Pd2InS3 (space group P-3m1), P substituting for S, 1 in 18
functional: PET-MAD-S 1.6 (machine-learned potential)
substitution energy E_sub: 0.61 eV

Sc6Sb3AsSe2 (space group C2/m), (010) face, 11.8-Å-thick slab
functional: r2SCAN meta-GGA
electron work function: 3.69 eV